First-principles data

Al2In2AsSb3 (P-4m2) by DFT (r2SCAN) -> unit-cell parameter a 4.419 Å, unit-cell edge length c 12.52 Å, D_calc 4.915 g/cm³, average nearest-neighbour interatomic distance 2.674 Å
Zn4MgSe3Te2 (R3m), +2% isotropic strain within the (0001) plane by hybrid DFT (HSE06) -> unit-cell parameter a 4.271 Å, unit-cell edge length c 51.21 Å, D_calc 4.791 g/cm³, average nearest-neighbour interatomic distance 2.538 Å, smallest first-neighbour distance of tellurium 2.643 Å, maximum first-shell Te–neighbour separation r_max 2.790 Å
RuNi2Cu (P-6m2) by DFT (r2SCAN) -> unit-cell parameter a 2.576 Å, unit-cell edge length c 8.104 Å, D_calc 10.05 g/cm³, average nearest-neighbour interatomic distance 2.510 Å, smallest first-neighbour distance of ruthenium 2.521 Å, maximum first-shell Ru–neighbour separation r_max 2.576 Å
AlGaY2C (P4/mmm) by DFT (r2SCAN) -> unit-cell parameter a 4.970 Å, unit-cell edge length c 3.902 Å, D_calc 4.936 g/cm³, average nearest-neighbour interatomic distance 2.406 Å
NSe2O (P-1), at p = 1 GPa by r2SCAN+D3(BJ) -> unit-cell parameter a 4.047 Å, lattice constant b 7.785 Å, unit-cell edge length c 10.22 Å, D_calc 4.261 g/cm³, average nearest-neighbour interatomic distance 1.712 Å, smallest first-neighbour distance of nitrogen 1.712 Å
Sn2MoHfS8 (C2/m), at p = 1 GPa by DFT (r2SCAN) -> unit-cell parameter a 12.53 Å, lattice constant b 7.350 Å, unit-cell edge length c 7.038 Å, D_calc 4.713 g/cm³, average nearest-neighbour interatomic distance 2.480 Å, smallest first-neighbour distance of hafnium 2.541 Å
Mg5ZnS2Te4 (P3m1), -1.2% biaxial strain in the (0001) plane by hybrid DFT (HSE06) -> unit-cell parameter a 4.283 Å, unit-cell edge length c 21.61 Å, D_calc 3.684 g/cm³, average nearest-neighbour interatomic distance 2.579 Å, smallest first-neighbour distance of sulfur 2.346 Å, maximum first-shell S–neighbour separation r_max 2.559 Å
TiCu2Ag2S4 (I-42m) by DFT (r2SCAN) -> unit-cell parameter a 5.528 Å, unit-cell edge length c 11.69 Å, D_calc 4.825 g/cm³, average nearest-neighbour interatomic distance 2.358 Å